Computed values

r²SCAN on HSE06 geometries run on AlN, complex formed by a Li-on-Al substitution and the N vacancy, charge -2, spin 1/2, about Cs symmetry, nucleus: N with 4 Al at 1.86 to 1.94 Å, 4.79 Å from the atom with the most spin, mean of 2 alike (remark: in a test radical the isotropic part was over 25% off the all-electron value) finished: isotropic part of the nitrogen-14 hyperfine tensor = 26.6 MHz, dipolar hyperfine coupling T of ¹⁴N (A∥ = A_iso + 2T) = 2.01 MHz
PBEsol on HSE06 geometries run on wurtzite GaN in P63mc, Zn on Ga's site next to a vacancy of Ga, charge -1, spin 3/2, about C1 symmetry, nucleus: N with 2 Ga at 1.90 Å and 1 Zn at 1.97 Å, with the most spin finished: isotropic part of the nitrogen-14 hyperfine tensor = 8.76 MHz, dipolar hyperfine coupling T of ¹⁴N (A∥ = A_iso + 2T) = 10.4 MHz, ¹⁴N quadrupole coupling constant e²qQ/h = 3.18 MHz, Voronoi spin population of the atom = 0.724 electrons
r²SCAN on HSE06 geometries run on BN in F-43m, O on N's site next to a vacancy of B, charge 0, spin 1, about C3v symmetry, nucleus: N with 3 B at 1.51 to 1.52 Å, with the most spin, mean of 3 alike (remark: in a test radical the isotropic part was over 25% off the all-electron value) finished: isotropic part of the nitrogen-14 hyperfine tensor = 30.3 MHz, dipolar hyperfine coupling T of ¹⁴N (A∥ = A_iso + 2T) = 14.1 MHz